Calculated properties

With PBE, we obtain for ordered Mg0.5Cd0.5Se (space group P63mc, no. 186) a cell volume per atom of 28.4 Å3/atom.
Calculations on TaNb3S8 (space group P2/m) with PBE yield a cell volume per atom of 19.7 Å3/atom.
Calculations on AlBN2 (space group P-4m2, no. 115) ((100) biaxial strain, ε = +1%) with r2SCAN yield a cell volume per atom of 8.2 Å3/atom.
Calculations on ordered In0.5Ga0.5Se (space group P3m1, no. 156) with PET-OMAD-S+D3(BJ) (machine-learned potential) yield a cell volume per atom of 25.1 Å3/atom.
With r2SCAN, we obtain for CoAu2CuSn4 (space group P2/m, no. 10) (uniaxial strain ε = -0.75% along [001]) a cell volume per atom of 19.8 Å3/atom.
Calculations on LiSbSe2 (space group Cm) with MACE-MPA-0+D3(BJ) (machine-learned potential) yield a cell volume per atom of 22.7 Å3/atom.
Calculations on ordered W0.5Mo0.5O3 (space group P4cc, no. 103) ((001) biaxial strain, ε = +0.5%) with PBE yield a cell volume per atom of 13.9 Å3/atom.
With PBE, we obtain for Ga5AlAs6 (space group P3m1, no. 156) a cell volume per atom of 23.9 Å3/atom.
Calculations on Hg4Sb (space group R-3m, no. 166) (at p = 1.5 GPa) with PBEsol yield a cell volume per atom of 23.4 Å3/atom.
Calculations on VTaGe4 (space group Pmc21) with rSCAN yield a cell volume per atom of 16.0 Å3/atom.
Calculations on WGeSi (space group I4mm, no. 107) with RPBE yield a cell volume per atom of 14.8 Å3/atom.
Calculations on TaNbC2 (space group P-6m2) (-0.8% biaxial strain in the (0001) plane) with PBEsol yield a cell volume per atom of 12.7 Å3/atom.